Calculated properties

r2SCAN+DMFT at 600 K with a fixed double counting, paramagnetic, from the conductivity under 0.5 eV run on tetragonal HoFe2Ge2 (holmium iron germanide) in #139 finished: plasma energy of the conductivity under 0.5 eV by DMFT = 3.39 eV
r2SCAN+U run on cubic Ba2NiUO6 (barium nickel uranium oxide) in #225, (111) slab, another cut (remark: may be polar) finished: surface energy = 1.4 J/m²
r2SCAN+D4 run on trigonal Sb4SiSe4 in #164 finished: volume = 27 Å³ per atom
r2SCAN run on monoclinic Bi2MnScO6 (bismuth manganese scandium oxide) in #14 finished: largest atomic moment = 3.25 μB, magnetisation = 0.00 T, lead of parallel spins over the best other order = -2 meV per magnetic atom
G0W0 with the Wannier-Mott model (from r2SCAN) run on trigonal ZrSeS in #156 finished: energy of the lowest direct exciton by G0W0 and the Bethe-Salpeter equation = 2.21 eV
HSE06 run on Zn3In2Te6 in R3 finished: computed band gap = 1.6 eV
HSE06 run on monoclinic SrMgCoN2 (strontium magnesium cobalt nitride) in #12 finished: computed least direct gap = 1.93 eV
r2SCANh run on rhombohedral K2W(O2)4 in #167 finished: formation energy = -1.2 eV per atom
r2SCAN run on Be2InSbN4 in Pmn21, (110) surface finished: surface energy = 1.1 J/m²
optB86b-vdW run on hexagonal AlSe (aluminum selenide) in #194 finished: density = 3.50 g/cm³, energy above competing phases = 1 meV/atom
r2SCAN run on rhombohedral Ba4TiO6 (barium titanium oxide) in #167 finished: formation energy = -3.0 eV per atom
HSE06 run on cubic Na3TaO4 (sodium tantalum oxide) in #218 finished: net magnetic moment = 0.0 μB per atom